Calculated properties

Formula, Space group, Case, Functional, Remark, Result
4-monolayer WS₂ film in the AbA/BcB/CaC/AbA configuration, -, "stacking read from the bottom up, capitals denote anions, electrostatically doped in a symmetric double-gate geometry, carrier temperature 300 K, ions clamped", DFT-LDA, not checked against measurements; rough if the carriers fill a light pocket, Fermi energy minus valence-band-edge energy at a sheet hole density of 3×10¹³ cm⁻² -105 meV; Fermi energy minus valence-band-edge energy at a sheet hole density of 1×10¹³ cm⁻² -27 meV; Fermi energy minus valence-band-edge energy at a sheet hole density of 0.3×10¹³ cm⁻² 18 meV; μ − E_CBM at an areal electron density of 0.3×10¹³ cm⁻² -71 meV; μ − E_CBM at an areal electron density of 1×10¹³ cm⁻² -38 meV; μ − E_CBM at an areal electron density of 3×10¹³ cm⁻² -3 meV
HZO, No. 7, "V_Zr, polar orthorhombic phase, Hf and Zr in alternate (001) planes, charge -1, spin 1/2, about C1 symmetry, nucleus: Hf with 7 O at 2.02 to 2.24 Å, 4.57 Å from the atom with the most spin", PBEsol on HSE06 geometries, the state is in doubt, net unpaired spin inside the atomic Voronoi polyhedron 0.001 electrons
the gas-phase dissociation SnH2(tBu)⁺ → SnH2⁺ (as loosely held pieces) + tBu, -, -, ωB97M-V//ωB97X-D3(BJ), not checked against measurements, D(0 K) 2.21 eV
amorphous Si₃N₄ surface with 4.3 NH₂ nm⁻² and 4.3 NH nm⁻², -, "reaction [C6H5S]* + Mo(CO)6 → [C6H5S]Mo(CO)5* + CO at a full inhibitor layer of benzenethiol (bound by PhSH + NH2* → C6H5S* + NH3; 3.4 per nm²), less one molecule per cell,, 1.16 nm² periodic slab, gas held at 10 Pa", transition-state theory on optB88-vdW//r²SCAN+rVV10, "not checked against measurements; from a constrained structure, not a true saddle; its edge-sharing tetrahedra may be unusually reactive; one patch of a glass that a learned potential made; the slab has a lower form; with estimated vibrations", log10 of the forward rate constant from the adsorbed state (s⁻¹) at 250 °C -9.9
B diffusion along the Σ3(112)[11̄0] symmetric tilt GB in bcc Mo, -, -, DFT (PBEsol), the same calculation in r2SCAN missed its lab check, E_seg relative to the most stable bulk Mo site (negative = bound) -1.29 eV
the aqueous cleavage of the Ge-Si bond of Ge(SiH3)2(OH)-SiH3 (a cluster model of SiGe) by HF, -, "3 further explicit waters, etchant at 1 mol/L, direct path with no adduct", B3LYP-D4/C-PCM, this method missed its lab check; ωB97M-V's barriers for Ge and SiGe are far above those from measured etch rates, increase in Gibbs energy at 25 °C across the pair of points setting the barrier in ωB97M-V 163.6 kJ/mol
tetragonal (P42/nmc) HfO2 with Cr on 12.5% of the cation sites and compensating vacancies on 3.12% of the O sites, -, "stress-free, one quasi-random Hf28Cr4O62 cell", HSE06 hybrid DFT, "the same calculation in r2SCAN+rVV10 missed its lab check; the tetragonal cell is distorted, and is tetragonal only on average", "mean strain-clamped static permittivity, electronic plus ionic 25.1; ε_min^S (static, smallest principal value) 19.8; intermediate principal component of the static permittivity tensor (clamped) 26.1; greatest principal value of the static relative permittivity tensor at zero strain change 29.5"
amorphous HfO2, -, "one Kr atom, at one cell's bottleneck, in a ring of 5 Hf and 5 O atoms, centred 0.69 Å from the nearest atom of the undisturbed glass, closest contact Kr to Hf 2.53 Å, at the transition state", r²SCAN+rVV10, a learned potential made the glass; bonds of the glass change; a lower path may be missing, "highest harmonic vibrational wavenumber of the guest in the rigid glass 240 cm^-1; ω_harm of the guest (2nd highest mode, fixed host) 180 cm^-1"
"Si(100)-(2×1), with one NH2 and one H on each dimer, and every NH2 on the same side of the row", -, "band of the twist of NH2 bonded to Hf and Si (one mode per cell) at the reacting site after the step N-H* + HfCl4 → N-HfCl3* + HCl, 1.2 nm² cell", DFT (PBEsol), not checked against measurements; the product may have lower forms, "integrated IR absorption intensity per cell, polarised along the surface normal 0.0 km/mol"
"bare NiSi(010), in the setting Pnma, whose b is the shortest axis", -, "surface Ni atom (bonded to 4 Si, and to I of the adsorbate; 0.1 Å above the adsorbate-free surface's top heavy atom) beside reacted SiH2I2 (split into SiH2 (on Ni and Si), I (on Ni) and I (on Si)), coverage 0.89 per nm²", r²SCAN ΔSCF on r²SCAN+rVV10 geometries, "its lab check passed, but had no case like this; the thin slab distorts; the surface is metastable, as it has a lower form; its calibration, in a metal, may not carry over; other products may be lower", nickel 2p3/2 electron binding energy below the Fermi level after calibration against a single experimental peak 852.91 eV
non-crystalline In–Ga–Zn oxide with [In]:[Ga]:[Zn] = 2:1:1, -, "O atom (neighbours In at 2.05 Å (which has 4 O), Ga at 2.07 Å (5 O), In at 2.14 Å (5 O), In at 2.40 Å (6 O); 3.67 Å from the defect) at an O vacancy holding two H (charge 0; as two H on metals; the missing O was bonded to 4 In; nearest metals In at 1.9 Å, In at 2.4 Å, In at 2.6 Å, In at 3.5 Å and In at 3.6 Å)", r2SCAN meta-GGA, not checked against measurements; a learned potential made the glass; includes a lasting rearrangement of the glass; with the core hole its sign may differ, initial-state O 1s core-level shift (CLS) from the mean O binding energy in the defect-free film 0.77 eV; defect-induced initial-state shift in the O 1s binding energy of the same atom 1.07 eV
isolated system of one neutral vanadium atom and one neutral iodine atom, -, "lowest potential curve found, separated-atom asymptote set to zero", scalar-relativistic PBE0, not checked against measurements, interatomic potential at 0.3 Å 7805.2 eV; interatomic potential at 0.35 Å 5273.8 eV; interatomic potential at 0.4 Å 3710.3 eV; interatomic potential at 0.45 Å 2696.9 eV; interatomic potential at 0.5 Å 1984.3 eV; interatomic potential at 0.6 Å 1085.5 eV
amorphous InGaZnO₄ with a low mass density of 4.75 g cm⁻³, -, "In atom (bonded to 5 O; to 6 O without the defect; 2.56 Å from the defect) at an O vacancy (charge +2; the missing O was bonded to 3 In and 1 Ga; nearest metals In at 2.4 Å, In at 2.6 Å, Ga at 2.7 Å, In at 3.0 Å and Zn at 3.6 Å)", r2SCAN meta-GGA, "not checked against measurements; a learned potential made the glass; the structure isn't a minimum in HSE06; includes a lasting rearrangement of the glass; without the cell's charged background, about 0.2 eV higher per unit of positive charge; with the core hole its sign may differ", initial-state In 1s core-level shift (CLS) from the mean In binding energy in the defect-free film -0.05 eV; defect-induced initial-state shift in the In 1s binding energy of the same atom 0.38 eV
amorphous In-Ga-Zn oxide (In:Ga:Zn = 5:1:3), -, "Zn atom (bonded to 4 O at 1.91 to 2.10 Å), defect-free, quenched sample 2", HSE06 on r²SCAN geometries, "such values missed their lab check; a learned potential made the glass; the sign means little, as η is near 1", C_Q(⁶⁷Zn) -20.5 MHz
gallium antimonide, -, "Er_Ga, each chemical potential set to the energy per atom of the pure element", rev-vdW-DF2 with HSE06 band edges, an unsure finite-size correction; the guest's 4f shell is frozen; not checked against measurements, formation energy for E_F in the middle of the band gap -0.09 eV; favored charge state for the Fermi level at the gap center 0.00 e
gaseous WSF3, -, name: trifluorosulfidotungsten, ωB97X-D3(BJ), -, Hirshfeld partial charge on tungsten 0.74 e; Hirshfeld partial charge on sulfur -0.18 e; lowest F Hirshfeld atomic charge -0.20 e; highest Hirshfeld charge on any F atom -0.18 e; Hirshfeld ρ_s(W) 0.79; Hirshfeld ρ_s(S) 0.07
amorphous HfSiO4, -, "one H2O molecule, at one cell's lowest site, centred 2.52 Å from the nearest atom of the undisturbed glass, closest contact H to O 2.16 Å, at rest", r²SCAN+rVV10, "a learned potential made the glass; for the intact gas, which may also react with the glass", harmonic vibrational frequency of the guest's 7th highest mode with the glass atoms frozen 290 cm^-1; harmonic vibrational frequency of the guest's 8th highest mode with the glass atoms frozen 180 cm^-1; harmonic vibrational frequency of the guest's 9th highest mode with the glass atoms frozen 70 cm^-1
"H-covered Cu(110) at a coverage of 1.4 H atoms/nm², starting from the clean surface", -, "removal of one surface atom as CuH(g), periodic surface cell, 0.72 nm² in area", r²SCAN+rVV10, not checked against measurements; an upper bound, "energy required for removal at the least strongly held site found, any ligands being taken from the surface 4.16 eV"
Al adatom on Al-terminated L12 Al3Lu(110), -, "unreconstructed surface, lowest-energy termination", RPBE, not checked against measurements; this ideal face wouldn't be stable in equilibrium, "effective formation energy E_f,eff at T = 300 °C, referenced to the stoichiometric bulk 0.09 eV"
gas-phase ligand exchange WH2Cp2 + Al(CH3)3 → WH2(CH3)Cp + Al(CH3)2Cp, -, -, r²SCAN-D4//ωB97X-D3(BJ), not checked against measurements, ΔH_r(T = 298 K) 211.0 kJ/mol
monoclinic ZrO2, P21/c, "N migration by the vacancy mechanism, path: the lowest for long-range travel within one plane, on O's site, paired with a vacancy of O, charge +1", DFT (PBEsol), a rival form or path lies close; not checked against measurements, "lowest principal component of the activation elastic dipole tensor, transition state minus the orientation average of the ground state (positive if the crystal expands) -6.4 eV; intermediate principal value of the saddle-point elastic dipole tensor relative to the orientation-averaged ground state (positive = expansive) -0.9 eV; largest principal value of the saddle-point elastic dipole tensor relative to the orientationally averaged ground-state dipole tensor (positive for lattice expansion) 1.6 eV"
anatase polymorph of TiO₂ doped substitutionally with 1 Ba (for Ti) and interstitially with 2 H per 16 formula units, -, "stress-free C2 structure, lowest-energy arrangement identified, parent anatase axes, a ≤ b", PBEsol on r²SCAN+rVV10 geometries, this method missed its lab check, ε_∞ along a 6.31; high-frequency dielectric constant along b 6.31; high-frequency relative permittivity parallel to the c axis 5.86
gaseous TeI, -, name: tellurium monoiodide, ωB97M-V//ωB97X-D3(BJ), not checked against measurements, first vertical ionization energy 8.48 eV; adiabatic ionization energy 8.48 eV; electron affinity (adiabatic) 2.35 eV
interstitial H atom close to the interface of amorphous HfO₂ with single-layer MoS₂, -, "4.3 Å deep in the a-HfO₂ layer measured from interface 1, with bonds to 1 Hf and 1 O when charged +1, and to 2 Hf when charged -1", r²SCAN+rVV10, one site in one model; one charge is only metastable; its depth differs with its charge; the same calculation in HSE06 missed its lab check, "trap energy above the valence band of 1L MoS₂, +1/-1 transition 2.36 eV"
porous organosilicate glass (SiCOH) with two methyl groups to three Si (modelled as Si27C18O45H54), -, "one Cl2 molecule, at one cell's bottleneck, centred 2.77 Å from the nearest atom of the undisturbed glass, closest contact Cl to H 2.62 Å", r²SCAN+rVV10, "the glass is a bond-switching model; for the intact gas, which may also react with the glass; a lower path may be missing; the top is approximate, as no saddle converged", jump length across the barrier 5.5 Å; Δr_max of the glass atoms (initial to final state of the jump) 0.3 Å; ΔE‡ for that one hop from the shallower to the deeper site (coarser settings) 0.13 eV; single-hop migration barrier from the deeper site (coarser settings) 0.17 eV
elementary step Mo(NH₂)Cl₅* → Mo(NH)Cl₅* + H* on β-Mo₂N(001) (Mo/N termination), -, -, rev-vdW-DF2, this method puts whole depositions too far uphill, reaction energy for separately adsorbed reactants and products 0.12 eV
indium(III) phosphide, -, Sb_In, r²SCAN+rVV10, -, "number of unpaired electrons (q = +2) 0.0; number of unpaired electrons (q = +1) 1; number of unpaired electrons (q = 0) 0.0; local magnetic moment on the Sb atom in charge state +1, within its PAW sphere 0.10 Bohr magnetons"
"TiN (100), bare", -, "reaction Hthd → C11H19O2* + H* (by C-H scission, with the H going to the surface's N; Hthd = 2,2,6,6-tetramethyl-3,5-heptanedione (enol)), 1.78 nm² of surface per supercell", r²SCAN+rVV10, -, "r(H–N) for the bond formed, product structure 1.05 Å"
CH₂C(O)CHCO* + O* → CHC(O)CHCO* + OH* step on the (0001) surface of Co, -, -, r²SCAN+rVV10//rev-vdW-DF2, the same calculation in rev-vdW-DF2 missed its lab check, reaction barrier referenced to the separately adsorbed reactants 1.53 eV
4H-silicon carbide, -, "Fe_Si, 4H polytype, charge state -2, S = 2, hexagonal Si site, approximately Cs symmetry", PBEsol on HSE06 geometries, sensitive to the k-mesh, integrated spin density summed over all C sites 0.61 electrons; integrated spin density summed over all Fe sites 3.10 electrons; integrated spin density summed over all Si sites 0.28 electrons
clean Si(001)-2×1, -, "reaction SnH4(g) → SnH3* + H* (dissociative adsorption) at the two atoms of one dimer (bare Ge and bare Ge), 2.36 nm² cell", transition-state theory on HSE06-D3(BJ)//r²SCAN+rVV10, r2SCAN+rVV10 missed its lab check on barriers, "log rate (base 10, s⁻¹ per free site) with the gas at 1 Torr as the initial state, at 800 °C 4.5; log rate (base 10, s⁻¹ per free site) with the gas at 1 Torr as the initial state, at 1000 °C 4.2; log10 of the surface reaction rate constant in s⁻¹, starting from the adsorbed state, at 400 °C 10.7; log10 of the surface reaction rate constant in s⁻¹, starting from the adsorbed state, at 600 °C 11.0; log10 of the surface reaction rate constant in s⁻¹, starting from the adsorbed state, at 800 °C 11.2; log10 of the surface reaction rate constant in s⁻¹, starting from the adsorbed state, at 1000 °C 11.3"
non-polar orthorhombic HfO₂ (space group Pbcn) co-doped with 12.5 cat.% Ga and 12.5 cat.% Nb, -, "no applied stress, one SQS realization with cell contents Hf₂₄Ga₄Nb₄O₆₄", r²SCAN+rVV10, not checked against measurements, ΔE relative to the polar Pca2_1 phase 4.9 meV per formula unit